Computed values

With PBEsol, we obtain for a sulfur dopant on an antimony site (site 2 of 2) in AsGa$_3$Sb$_2$ in P3m1, #156 (1 of 8 replaced) a cell parameter a of 4.202 angstrom, a lattice parameter c of 10.26 angstrom, an average of the 4 shortest interatomic distances from the doping site of 2.494 angstrom and a volume change per atom of -1.650 %.

With PBEsol, we obtain for As$_2$GaIn$_2$N(100) surface in Imm2, #44 (3.8 Å slab) a nearest-neighbor distance averaged over all atoms of 2.129 angstrom, a slab thickness between the outermost nuclei of 3.000 angstrom and a minimum atomic pair distance r$_{min}$ of 1.838 angstrom.

With PBEsol, we obtain for MoCo in P4/mmm a ⟨v$_F$⟩ of 5.400 10⁵ m/s.

Calculations on the (010) surface of GeSiO4 in P21/c (8.7 Å film) with r²SCAN yield a calculated minimum direct band gap of 3.820 eV.

Calculations on Ru$_2$SiZn(110) surface in P4/mmm, #123 (8.2 Å slab) with PBE (remark: doubtful: it includes the strain energy of another functional's geometry) yield a surface energy of 1.84 J/m².

Calculations on Cl$_2$ILi$_3$(110) surface in I4/mmm, #139 (13.7 Å slab) with r²SCAN (remark: doubtful) yield a nearest-neighbor distance averaged over all atoms of 2.519 angstrom and a minimum atomic pair distance r$_{min}$ of 2.372 angstrom.

Calculations on Cu$_3$Sn(100) surface in Pmmn, #59 (4.3 Å slab) with PBEsol yield a surface energy of 1.37 J/m².

Calculations on ScAlN2 in P3m1 with PBE yield a ΔH$_f$ of -1.43 eV/atom.

With MACE-MPA-0 (machine-learned potential), we obtain for O$_6$PbSi$_2$Sr in P4/mmm, #123 a V/N of 10.3 Å^3/atom.

Calculations on TaNbMoWSe8 in Pmm2 with rev-vdW-DF2 yield a mean nearest-neighbour (NN) distance of molybdenum for a coordination number of 6 of 2.557 angstrom.

With PBEsol, we obtain for HfMgO$_3$ in I4/mcm, #140 a calculated electronic band gap of 2.07 eV.

Calculations on phenacite-type Ge$_3$N$_4$ with HSE06 yield a calculated electronic band gap of 3.52 eV.

With PBE, we obtain for HfNbO4(010) in #59 (film thickness 3.6 Å) a work function φ of 3.43 eV.

Calculations on tetragonal AgInS$_2$(110) surface (4.2 Å slab) with PBE yield an E$_{vac}$ − E$_{VBM}$ of 6.09 eV.

Calculations on Cl$_8$HfZr in P2, #3 with LDA yield a m$_e$* of 1.97 m_0.

With PBEsol, we obtain for N$_3$TiZr$_2$(10$\bar{1}$0) surface in P$\bar{3}$m1, #164 (10.9 Å slab) a DOS near E$_F$ (about ±0.2 eV) of 0.379 states/eV per atom.

Calculations on As$_2$Be$_2$Mg(11$\bar{2}$0) surface in P$\bar{3}$m1, #164 (11.3 Å slab) with PBEsol yield an electron affinity (EA) of 3.81 eV.

Calculations on a lithium dopant on a copper site in Al$_4$CuZn in I422, #97 (1 of 4 replaced) with PBEsol (remark: doubtful: it includes the strain energy of another functional's geometry) yield a ΔE$_{sub}$ of 0.43 eV.

With PBEsol, we obtain for a neutral selenium-site vacancy in GaIn$_2$SeTe$_2$ in P3m1, #156 (24 atoms/cell) a DOS near E$_F$ (about ±0.4 eV) of 0.360 states/eV per atom.

Experimentally, O2Si (phase not stated) has a mean surface energy of 0.2577 J/m² (powder, filler surface in air, sum of dispersion and polar components, gravimetric wetting measurement). Calculations on alpha-cristobalite O$_2$Si(001) surface in P4$_1$2$_1$2, #92 (5.3 Å slab) with PBEsol yield a surface energy of 2.05 J/m².

With PET-OMat-S (machine-learned potential), we obtain for CoNi$_2$Pd$_3$(100) surface in C2/m, #12 (12.8 Å slab) a surface energy of 1.38 J/m².

With PBEsol, we obtain for In$_2$N$_7$Sc$_4$Y in Cm, #8 a cell parameter a of 14.11 angstrom, a b-axis lattice constant of 3.253 angstrom and a lattice parameter c of 7.902 angstrom.

Calculations on MnP(100) surface in Pnma, #62 (5.1 Å slab) with WC yield a net magnetic moment μ of 1.06 μB per atom.

With PBEsol, we obtain for the (010) surface of In2AlP3 in Imm2 (12.2 Å film) a calculated electronic band gap of 1.23 eV.

With PBE, we obtain for the (100) surface of BaZn2Ga2 in P4/nmm (9.0 Å film) a calculated electronic band gap of 0.00 eV.

Calculations on Si$_2$Sn in I$\bar{4}$m2, #119 with r²SCAN+SOC yield a calculated width of the largest electronic gap close to E$_F$ of 0.362 eV and a calculated HOMO-LUMO gap of 0.362 eV.

Calculations on an isolated sheet of C$_3$PbSi$_3$Sn in P3m1, #156 (2-layer stack) with rev-vdW-DF2 yield a nearest-neighbor distance averaged over all atoms of 2.063 angstrom, a separation of the outermost nuclei along the surface normal of 24.91 angstrom and an average layer-to-layer distance of 14.22 angstrom.

With PET-OMAD-S (machine-learned potential), we obtain for the (11-20) surface of NaAgClBr in R3m (4.1 Å film) a surface energy of 0.22 J/m².

With PET-MAD-S 1.6 (machine-learned potential), we obtain for GeSb$_2$SeTe$_3$ in R3m, #160 (remark: doubtful: it includes the strain energy of another functional's geometry) a ΔH$_f$ of -0.12 eV/atom.

Calculations on a cadmium dopant on a calcium site in scheelite-type CaO$_4$Se (1 of 4 replaced) with PBEsol yield a cell parameter a of 5.029 angstrom, a lattice parameter c of 11.61 angstrom, an average of the 8 shortest interatomic distances from the doping site of 2.438 angstrom and a volume change per atom of -0.790 %.

Experimentally, BN (cubic, F-43m) has an electron affinity of -0.3 eV. Calculations on a sheet of BN in P-6m2 (2 layers) with PBEsol (remark: doubtful) yield an electron affinity (EA) of 1.56 eV.

With LDA, we obtain for a sheet of ZrSe3 in P21/m (2 layers) (remark: doubtful) a DOS near E$_F$ (about ±0.2 eV) of 0.106 states/eV per atom.